Calculated properties

Q: What does r²SCAN give for kesterite Cu2ZnGeSe4?
A: The elastic tensor component C11 is 93.5 GPa, the elastic tensor component C12 is 54.8 GPa, the elastic tensor component C13 is 55.8 GPa, the elastic tensor component C33 is 93.5 GPa, the elastic tensor component C44 is 41.8 GPa and the elastic tensor component C66 is 42.2 GPa.

Q: What does r²SCAN give for Na3TlO2 (Pnma)?
A: The O a-axis RMS displacement at 298 K is 0.101 Å, the root mean square displacement (RMSD) of O along the crystallographic b axis at 298 K is 0.103 Å and the root-mean-square displacement of oxygen along the c axis at 298 K is 0.113 Å.

Task: estimate the r²SCAN result for TbFeC2 (Amm2).
Answer: volume 12.5 Å^3/atom

Q: What does r²SCAN give for InP3O9 (Cc)?
A: The high-frequency dielectric constant is 2.55, the lattice contribution to the static dielectric constant is 2.96, the n is 1.60, the birefringence Δn is 0.021, the below-bandgap Fresnel reflectance is 0.053 and the α_el is 14.1 Å³ per formula unit.

Task: estimate the r²SCAN result for AgAuAl2O4 (P-6m2).
Answer: NLO coefficient d_powder 1.52 pm/V, maximum second-order NLO coefficient d for co-polarized fundamental and SH waves 2.20 pm/V and Miller δ 0.009 pm/V

Q: What does r2SCAN+U and HSE06 give for CaLaFeMoO6 (Pc) (remark: signs depend on the cell's orientation)?
A: The piezoelectric constant d11 is 2.4 pC/N, the piezoelectric constant d12 is -2.4 pC/N, the piezoelectric constant d13 is -0.4 pC/N, the piezoelectric constant d15 is -2.0 pC/N, the piezoelectric constant d24 is 0.8 pC/N and the piezoelectric constant d26 is -0.8 pC/N.

Task: estimate the HSE06+SOC result for conduction electrons in Na2Sn(C2O4)2 (C2/c).
Answer: Seebeck coefficient α for a doping density of 1e+18/cm³ at 300 K -684 uV/K, Seebeck coefficient α for a doping density of 1e+19/cm³ at 300 K -485 uV/K, Seebeck coefficient α for a doping density of 1e+20/cm³ at 300 K -287 uV/K and Seebeck coefficient α for a doping density of 1e+21/cm³ at 300 K -97 uV/K

Q: What does r²SCAN give for Pd5InS (P4/mmm)?
A: The temperature coefficient of resistivity at 300 K is 0.36 % per K, the ρ(77 K) is 6.5 μΩ cm, the 300 K resistivity of a 8 nm line along the most conductive of the three axes is 50 μΩ cm, the current-weighted MFP at 300 K is 6.0 nm, the Drude lifetime τ_D at T = 300 K is 12 fs and the Wiedemann–Franz electronic thermal conductivity at 300 K is 18 W/m-K.

Task: estimate the r2SCAN+SOC result for holes in MgB2O4 (C2/c).
Answer: Seebeck coefficient α for a doping density of 1e+18/cm³ at 300 K 777 uV/K, Seebeck coefficient α for a doping density of 1e+19/cm³ at 300 K 578 uV/K, Seebeck coefficient α for a doping density of 1e+20/cm³ at 300 K 380 uV/K and Seebeck coefficient α for a doping density of 1e+21/cm³ at 300 K 186 uV/K

Task: estimate the r²SCAN result for TiSnO4 (I41md).
Answer: mean vibrational wavenumber of the Ti sublattice 274 1/cm, mean vibrational wavenumber of the Sn sublattice 207 1/cm and mean vibrational wavenumber of the O sublattice 449 1/cm

Task: estimate the r²SCAN result for RbZnBe3F9 (P-6c2).
Answer: Rb root mean square displacement (1D RMSD) at 298 K 0.160 Å, Zn root mean square displacement (1D RMSD) at 298 K 0.103 Å, Be root mean square displacement (1D RMSD) at 298 K 0.104 Å and F root mean square displacement (1D RMSD) at 298 K 0.142 Å

Q: What does r2SCAN and HSE06 give for Eu2BN2I (P21/m)?
A: The static k value is 8.6.